{"formula": "clean W(110) surface", "case": "reaction Mo(NMe2)4 → C8H23MoN4* + H* (by C-H scission; Mo(NMe2)4 = tetrakis(dimethylamido)molybdenum) at a full inhibitor layer of bis(dimethylamino)dimethylsilane (bound by SiMe2(NMe2)2 → SiC4H12N* + C2H6N*; 1.3 per nm²), surface cell area 1.48 nm²", "xc": "r²SCAN+rVV10", "Bader charge of the reacting W atom at the transition state [e]": 0.13, "Bader charge of the reacting C atom at the transition state [e]": 0.35, "Bader charge of the reacting H atom at the transition state [e]": -0.32}
{"formula": "amorphous WO3 surface bearing 4.1 OH groups per square nanometer, a model of the native oxide on W metal", "case": "reaction AcOH → OAc* + H* (by O-H scission; AcOH = acetic acid), surface cell area 1.46 nm²", "xc": "r²SCAN+rVV10", "remark": "an unconfirmed saddle; one patch of a glass that a learned potential made", "Bader charge of the reacting W atom at the transition state [e]": 3.12, "Bader charge of the reacting H atom at the transition state [e]": 0.63}